a (001)-oriented Ca2 N2 Zn1 surface (space group I4/mmm, #139) (top layer Ca, then N) was studied in r²SCAN, where its surface energy equals 0.9 J/m².
a (100)-oriented Cs3SbS4·H2O surface (space group P21/c, #14) (top layer S, then Cs) was studied in r²SCAN+rVV10, where its surface energy equals 0.3 J/m².
Within r²SCAN, a (100)-oriented B2 C2 Dy1 surface (space group P4/mbm, #127) (top layer a half layer of Dy, then B) is found to have a surface energy of 2.4 J/m².
Within r²SCAN, a (221)-oriented cuprite-type Ag2O surface (top layer a half layer of Ag, then O) is found to have a surface energy of 0.7 J/m².
The (100) surface of Sc2S (space group P4/nmm) (ending in half a plane of Sc2S over Sc2S) was studied in r²SCAN, where its surface energy equals 1.3 J/m².
The (110) surface of InGaN2 (space group Pmc21) (ending in InGaN2 over InGaN2) was studied in r²SCAN, where its surface energy equals 1.5 J/m².
Within r²SCAN, a (210)-oriented Ni1 Si1 V1 surface (space group Pnma, #62) (top layer Si, then V) is found to have a surface energy of 2.2 J/m².
a (100)-oriented beta-AuSe surface (top layer Se, then 2 Au) was studied in r²SCAN+rVV10, where its surface energy equals 0.2 J/m².
The (001) surface of SrMnSb2 (space group P4/nmm) (ending in half a plane of Sb over Sr) was studied in r²SCAN+rVV10, where its surface energy equals 1.0 J/m².
a (110)-oriented Ca5 Pt2 surface (space group C2/c, #15) (top layer Ca, then Pt) was studied in r²SCAN, where its surface energy equals 0.8 J/m².
a (001)-oriented S3 Si1 Sr1 surface (space group C2/m, #12) (top layer SrS3, then 2 Si) was studied in r²SCAN, where its surface energy equals 0.2 J/m².
Within r²SCAN, a (112)-oriented Al1 Ba1 Mg1 Zn2 surface (space group I-4m2, #119) (top layer Zn, then BaMgAl) is found to have a surface energy of 0.7 J/m².
The (001) surface of AuI (space group P42/ncm) (ending in I over 2 Au) was studied in r²SCAN+rVV10, where its surface energy equals 0.1 J/m².
Within r²SCAN, a (010)-oriented Bi1 Ca1 O5 P1 surface (space group P-1, #2) (top layer O, then P) is found to have a surface energy of 0.7 J/m².
Within r²SCAN+rVV10, a (110)-oriented As1 Ca2 O1 Sb1 Sr2 surface (space group I4mm, #107) (top layer a half layer of Ca, then Sr2SbAsO) is found to have a surface energy of 0.9 J/m².
a (30-2)-oriented Cr1 Se6 V3 surface (space group P-1, #2) (top layer Cr1 Se6 V3, then Cr1 Se6 V3) was studied in r²SCAN, where its surface energy equals 0.7 J/m².
The (10-10) surface of La3BeVS7 (space group P63) (ending in La over S, S and BeS) was studied in r²SCAN, where its surface energy equals 0.9 J/m².
Within r²SCAN, a (010)-oriented Ba2 O3 Sr1 surface (space group Fddd, #70) (top layer Ba2 O3 Sr1, then Ba2 O3 Sr1) is found to have a surface energy of 0.5 J/m².
a (101)-oriented Ca3 Ga2 O6 surface (space group I4/mmm, #139) (top layer GaO, then O) was studied in r²SCAN, where its surface energy equals 0.9 J/m².
Within r²SCAN, the (100) surface of LiYW2O8 (space group P2/c) (ending in O over half a plane of Li and O) is found to have a surface energy of 0.5 J/m².
The (001) surface of Sr(OH)2 (space group Pnma) (ending in OH over H, O and Sr) was studied in r²SCAN, where its surface energy equals 0.4 J/m².
The (100) surface of cotunnite (PbCl2) (space group Pnma) (ending in Cl over Pb and Cl) was studied in r²SCAN+rVV10, where its surface energy equals 0.4 J/m².
Within r²SCAN, a (010)-oriented Cu2 O7 P1 V1 surface (space group Cm, #8) (top layer Cu, then 2 O) is found to have a surface energy of 0.7 J/m².
a (01-12)-oriented As2 Cu4 K1 surface (space group R-3m, #166) (top layer a half layer of K, then Cu) was studied in r²SCAN, where its surface energy equals 0.8 J/m².
Within r²SCAN, a (100)-oriented Pt1 Sn1 Y2 surface (space group P21/m, #11) (top layer Y, then Y and PtSn) is found to have a surface energy of 0.9 J/m².
Within r²SCAN+rVV10, a (110)-oriented anti-Th3P4-type Pr4Bi3 surface (top layer a half layer of Pr, then Bi) is found to have a surface energy of 1.1 J/m².
Within r²SCAN, a (100)-oriented Pt1 Se1 surface (space group P42/mmc, #131) (top layer a half layer of PtSe2, then Pt) is found to have a surface energy of 0.9 J/m².
a (0001)-oriented K1 Nb1 S2 surface (space group P63/mmc, #194) (top layer a half layer of K, then S) was studied in r²SCAN, where its surface energy equals 0.6 J/m².
a (100)-oriented Gd1 K1 O3 Pd1 surface (space group C2/m, #12) (top layer O, then GdO) was studied in r²SCAN, where its surface energy equals 0.8 J/m².
Within r²SCAN, the (001) surface of TiO(SO4)·H2O (space group P212121) (ending in O over OH) is found to have a surface energy of 0.6 J/m².
Within r²SCAN, a (001)-oriented calcium ferrite-type CaAl2O4 surface (space group Pnma, #62) (top layer O, then CaO) is found to have a surface energy of 1.6 J/m².
a (10-10)-oriented Pb1 Pt1 surface (space group P63/mmc, #194) (top layer Pb, then 2 Pt) was studied in r²SCAN, where its surface energy equals 0.7 J/m².